| Compound | Symmetry | Functional | Average partial charge on zirconium by Bader partitioning [e] | Average partial charge on platinum by Bader partitioning [e] | Average partial charge on indium by Bader partitioning [e] | Average partial charge on bismuth by Bader partitioning [e] |
|---|---|---|---|---|---|---|
| Zr2Pt2InBi | I-42d | r²SCAN | 1.73 | -1.82 | 0.26 | -0.09 |